First-principles data

Q: What does RPBE at r2SCAN's lattice give for the hydrogen–hafnium complex (H_i–Hf_Al) in rhombohedral lanthanum aluminate in R-3c, rhombohedral (charge state 0, C1 symmetry)?
A: The H–Hf bond length at the defect is 1.897 angstrom.